Computed values

the Co(CO)⁺ + F dissociation pathway of isolated CoF(CO)⁺ was studied in ωB97M-V//ωB97X-D3(BJ) (remark: not checked against measurements; unsure, as CCSD(T) disagrees), where its ΔE of dissociation at 0 K equals 3.46 eV.
the gas-phase fragmentation reaction [AlCl3(NH3)]⁺ → [NH3]⁺ + AlCl3 was studied in ωB97M-V//ωB97X-D3(BJ) (remark: not checked against measurements), where its ΔE of dissociation at 0 K equals 1.39 eV.
Within ωB97M-V//ωB97X-D3(BJ), the gas-phase dissociation HfF2(OH)2⁻ → HfF(OH)2⁻ + F (remark: not checked against measurements; the ion is at best metastable; a dipole-bound anion wouldn't show in this basis) is found to have a ΔE of dissociation at 0 K of 5.98 eV.
Within ωB97M-V//ωB97X-D3(BJ), the dissociation of gas-phase CrF⁺ into Cr⁺ and F (remark: not checked against measurements) is found to have a ΔE of dissociation at 0 K of 3.75 eV.
Within ωB97M-V//ωB97X-D3(BJ), the gas-phase dissociation Ir(C5Me5)(CO)2⁺ → Ir(CO)2 + C5Me5⁺ (remark: not checked against measurements) is found to have a ΔE of dissociation at 0 K of 4.26 eV.
Within ωB97M-V//ωB97X-D3(BJ), the dissociation of gas-phase CdF⁺ into Cd⁺ and F (remark: not checked against measurements) is found to have a ΔE of dissociation at 0 K of 2.49 eV.
the gas-phase dissociation ZnMe(OtBu)⁻ → Zn(OtBu) + CH3⁻ was studied in ωB97M-V//ωB97X-D3(BJ) (remark: not checked against measurements; the ion is at best metastable), where its ΔE of dissociation at 0 K equals 3.00 eV.
Within ωB97M-V//ωB97X-D3(BJ), VOF⁻(g) → VF(g) + O⁻(g) (remark: not checked against measurements; unsure, as CCSD(T) disagrees) is found to have a ΔE of dissociation at 0 K of 6.33 eV.
the gas-phase dissociation CH2CHO⁻ → CH2=C=O + H⁻ (parent molecule: vinoxy radical) was studied in ωB97M-V//ωB97X-D3(BJ) (remark: not checked against measurements), where its ΔE of dissociation at 0 K equals 2.50 eV.
the gas-phase dissociation AlMe2(NEt2)⁻ → AlMe(NEt2)⁻ + CH3 was studied in ωB97M-V//ωB97X-D3(BJ) (remark: not checked against measurements; the ion is at best metastable), where its ΔE of dissociation at 0 K equals 2.27 eV.
the CaF⁺ + F dissociation pathway of isolated CaF2⁺ was studied in ωB97M-V//ωB97X-D3(BJ) (remark: not checked against measurements), where its ΔE of dissociation at 0 K equals 0.88 eV.
Within ωB97M-V//ωB97X-D3(BJ), bond cleavage in isolated V(NH2)2⁻ giving V(NH2)⁻ + NH2 (remark: not checked against measurements; a ground state's spin is unsure; the ion may have a lower form) is found to have a ΔE of dissociation at 0 K of 3.35 eV.
Within ωB97M-V//ωB97X-D3(BJ), the gas-phase dissociation CHF2OCH3⁻ (in loosely held pieces) → CH3OCF2 + H⁻ (parent molecule: difluoromethyl methyl ether) (remark: not checked against measurements; the ion is at best metastable) is found to have a ΔE of dissociation at 0 K of 3.59 eV.
the gas-phase dissociation Mo(dmae)2⁺ → Mo(dmae)⁺ + dmae (dmae: 2-dimethylaminoethoxo) was studied in ωB97M-V//ωB97X-D3(BJ) (remark: not checked against measurements), where its ΔE of dissociation at 0 K equals 5.69 eV.
the gas-phase dissociation HfH(NMe2)3⁺ → Hf(NMe2)3⁺ + H was studied in ωB97M-V//ωB97X-D3(BJ) (remark: not checked against measurements), where its ΔE of dissociation at 0 K equals 1.46 eV.
Within ωB97M-V//ωB97X-D3(BJ), the gas-phase fragmentation reaction [Te(CF3)2]⁺ → [CF3]⁺ + Te(CF3) (remark: not checked against measurements) is found to have a ΔE of dissociation at 0 K of 1.71 eV.